compound  space group  system  functional  remark  result
SrSc₂O₄ (strontium scandate)  No. 227  p-type conduction  r²SCAN+SOC  -  thermoelectric power (TEP) at 600 K with doping of 1e+18 per cubic centimetre 805 μV K⁻¹; thermoelectric power (TEP) at 600 K with doping of 1e+19 per cubic centimetre 607 μV K⁻¹; thermoelectric power (TEP) at 600 K with doping of 1e+20 per cubic centimetre 409 μV K⁻¹; thermoelectric power (TEP) at 600 K with doping of 1e+21 per cubic centimetre 213 μV K⁻¹
LaGeS₃  No. 14  at T = 300 K  DFT (r2SCAN)  -  third- to second-order force ratio F_3/F_2 in percent at classical thermal displacements 18; 100 × τ_4ph⁻¹/τ_total⁻¹ for heat-carrying modes 6; wave-like tunneling share of κ_L in percent 11
SrAs  No. 189  -  r²SCAN+rVV10 and r²SCAN  signs depend on the cell's orientation  piezoelectric coefficient d11 -1.3 pC/N
Ca2CuRh3O8  Cm  -  PBEsol+U  signs depend on the cell's orientation  piezoelectric coefficient d11 9.2 pC/N; piezoelectric coefficient d12 -2.2 pC/N; piezoelectric coefficient d13 1.1 pC/N; piezoelectric coefficient d15 69.1 pC/N; piezoelectric coefficient d24 18.6 pC/N; piezoelectric coefficient d26 7.2 pC/N
RbI₃ (rubidium triiodide)  No. 62  at T = 300 K  r²SCAN+rVV10  -  phonon frequency at 50% of cumulative κ_lat (grain size 100 nm) 21 cm-1; phonon frequency at 90% of cumulative κ_lat (grain size 100 nm) 54 cm-1
BaYInO₄  No. 14  at T = 600 K  DFT (r2SCAN)  -  κ_L along a in a single 100 nm grain 1.7 W/(m K); b-axis lattice thermal conductivity of a single 100 nm grain 1.6 W/(m K); c-axis lattice thermal conductivity of a single 100 nm grain 1.7 W/(m K)
NbGe2  P6222  Nb 3d core level, reference: niobium, in space group 229  DFT (r2SCAN)  -  Fermi-referenced E_B 203.23 eV; shift in binding energy 0.93 eV; initial-state component of the XPS chemical shift 1.02 eV; relaxation contribution to the binding energy shift -0.09 eV
rutile magnesium fluoride  -  -  DFT (r2SCAN)  -  a-axis thermal pressure coefficient at 300 K 2.7 MPa/K; compressive thermal stress along b per unit temperature rise in a fixed cell at 300 K 2.7 MPa/K; compressive thermal stress along c per unit temperature rise in a fixed cell at 300 K 3.7 MPa/K
antifluorite Rb2Te  Fm-3m  -  r²SCAN+rVV10  -  avg. on-site spring constant k of Rb 24 N/m; avg. on-site spring constant k of Te 39 N/m
Cs₂LiY(BH₄)₆  No. 202  -  DFT (r2SCAN)  -  energy above the convex hull 0.0 meV/atom; cohesion energy 3.35 eV/atom; crystal density 2.19 g/cm3
HgGeTe  P3m1  at 300 K  r²SCAN+rVV10  -  phonon frequency at 50% of cumulative κ_lat (grain size 100 nm) 33 cm-1; phonon frequency at 90% of cumulative κ_lat (grain size 100 nm) 129 cm-1
Hf₂ON₂  No. 1  -  DFT (r2SCAN)  signs depend on the cell's orientation  piezoelectric stress coefficient e21 -0.01 C/m²; piezoelectric stress coefficient e22 -0.01 C/m²; piezoelectric stress coefficient e23 -0.10 C/m²; piezoelectric stress coefficient e24 -0.04 C/m²; piezoelectric stress coefficient e25 0.01 C/m²; piezoelectric stress coefficient e26 -0.07 C/m²
NaCl-type cerium nitride  -  at T = 600 K  DFT (r2SCAN)  -  median MFP of heat-carrying phonons 22 nm; median phonon group velocity (heat-carrying modes) 2.7 km/s; median heat-carrier lifetime 7.4 ps
Ga₂Se₂S  No. 44  at T = 600 K  r²SCAN+rVV10  -  median speed of the phonons responsible for heat conduction along the easiest heat-flow direction 1.7 km/s; κ-weighted median phonon lifetime for transport along the most conductive direction 11 ps
TiTaSbO₆  No. 2  -  DFT (r2SCAN)  without LO-TO splitting  highest Γ-point phonon frequency 890 cm-1
Ag₂In₂TeS₃  No. 5  -  r²SCAN+rVV10  -  u_rms(Te) along a at 298 K 0.162 Å; rms displacement of Te along the b axis at 298 K 0.126 Å; 298 K rms displacement ⟨u_c²⟩^(1/2) of tellurium atoms 0.143 Å; u_rms(S) along a at 298 K 0.135 Å; rms displacement of S along the b axis at 298 K 0.134 Å; 298 K rms displacement ⟨u_c²⟩^(1/2) of sulfur atoms 0.134 Å